Computed values

| compound | symmetry | system | theory | unit-cell parameter a [angstrom] | unit-cell parameter c [angstrom] | average of the 10 shortest interatomic distances from the doping site [angstrom] | relative change in volume per atom [%] |
|---|---|---|---|---|---|---|---|
| W₃Ge₂Si₄ | I4/mmm | Al dopant on a Ge site (AlGe), 25% Al | GGA-PBE | 3.259 | 24.13 | 2.685 | -0.156 |